DFT results

Calculations on Al₂LaO₆Y [P4/mmm, tetragonal] with GW (G₀W₀@HSE06) yield a calculated bandgap energy of 5.07 eV.
Calculations on Ag₈In [I4/mmm, tetragonal] with BEEF-vdW yield an enthalpy of formation of -0.01 eV per atom.
With MACE-MPA-0 (machine-learned potential), we obtain for CoMnNi₂ [Pmmm, orthorhombic] a volume per atom of 11.4 Å³ per atom.
Calculations on GaN₄SbSi [R3, rhombohedral] with RPA@r2SCAN yield an enthalpy of formation of 0.00 eV per atom.